compound & space group & system & functional & remark & quadrupolar coupling constant of ⁹¹Zr [MHz] & atomic spin population (Voronoi partitioning) [electrons] \\
\hline
monoclinic ZrO2 & P21/c & interstitial O, charge -1, spin 1/2, about C1 symmetry, nucleus: Zr with 8 O at 2.07 to 2.36 Å, 2.21 Å from the atom with the most spin & DD-PBE0 on HSE06 geometries & this charge is never the stable one & 16.4 & -0.014 \\